Computed values

- Co3P2 (P-4m2): r²SCAN density of states at the Fermi level 0.66 per eV per atom
- Ge3SbSe6 (P21/m): r²SCAN+rVV10 density of states at the Fermi level 0.18 per eV per atom
- Hf4Zr3N8 (C2/m): r²SCAN density of states at the Fermi level 0.21 per eV per atom
- Au2BiSb (R-3m): r²SCAN+rVV10 density of states at the Fermi level 0.43 per eV per atom
- Y2Zr4Al3N3 (C2/c): r²SCAN density of states at the Fermi level 0.37 per eV per atom
- Ca2Pd (Pnma): r²SCAN density of states at the Fermi level 0.47 per eV per atom
- Ba4Pd4Si3 (C2/c): r²SCAN density of states at the Fermi level 0.38 per eV per atom
- IrSb2 (Pnnm): r²SCAN density of states at the Fermi level 0.31 per eV per atom
- Ru2Sb3Te (Pm): r²SCAN density of states at the Fermi level 0.19 per eV per atom
- BaNi2SbAs (I4mm): r²SCAN density of states at the Fermi level 0.68 per eV per atom
- Ta4NbSn2 (R-3m): r²SCAN density of states at the Fermi level 0.65 per eV per atom
- Ca2AgZn4Ge3 (P-4m2): r²SCAN density of states at the Fermi level 0.25 per eV per atom
- V5RhGe2 (P-4m2): r²SCAN density of states at the Fermi level 0.76 per eV per atom
- Rh5Pd (Cmmm): r²SCAN density of states at the Fermi level 1.45 per eV per atom
- IrPd3Sn4 (Pm): r²SCAN density of states at the Fermi level 0.26 per eV per atom
- FeGeP6 (C2/m): r²SCAN density of states at the Fermi level 0.088 per eV per atom
- Rb2Zn3BeF12 (R-3m): r²SCAN density of states at the Fermi level 0.26 per eV per atom
- Ti9C4O2 (P-3c1): r²SCAN density of states at the Fermi level 0.69 per eV per atom
- NdNiSn (Pnma): r²SCAN density of states at the Fermi level 0.78 per eV per atom
- BaMg5Ga3 (Cmcm): r²SCAN density of states at the Fermi level 0.39 per eV per atom
- ScZr2 (C2/c): r²SCAN density of states at the Fermi level 0.93 per eV per atom
- Fe3InSn5 (P6/mmm): r²SCAN density of states at the Fermi level 0.36 per eV per atom
- NbMnFeSn (F-43m): r²SCAN density of states at the Fermi level 0.38 per eV per atom
- Ca2Rh5AlB2 (P4/mbm): r²SCAN density of states at the Fermi level 0.29 per eV per atom